TiO₂(B) (C2/m), substitutional nitrogen on the oxygen site (site 3 of 4), x_N = 6.25%
functional: BLYP
net spin magnetization integrated over the cell: 1 μ_B
largest atomic spin magnetic moment: 0.762 μ_B

CaCuP (P6₃/mmc), (112̄0) face, 4.0 Å thick film
functional: r2SCAN
specific surface energy: 1.1 J/m²

NaHg₂SI (P4/mmm)
functional: PBE
volume per atom: 32 Å^3/atom

SnSi₂ (Cm), neutral silicon-site vacancy (next to 1 Si and 3 Sn), supercell size: 30 atoms, chemical potential limit: Sn-rich
functional: PBE
defect formation energy: 2.0 eV

NiSi2 (Fm-3m), (111) surface, 12.4 Å film
functional: LDA
E_vac − EF: 4.6 eV
expt.: NiSi2 (Fm-3m): work function = 5.03 eV

HfTiC (R3m)
functional: vdW-DF-C09
volume per atom: 14 Å^3/atom

In6Al (C2/m)
functional: LDA
remark: doubtful: it includes the strain energy of another functional's geometry
formation enthalpy: 0.1 eV/atom

AlN (Fm-3m), (110) surface, 4.3 Å film
functional: PBEsol
specific surface energy: 3.7 J/m²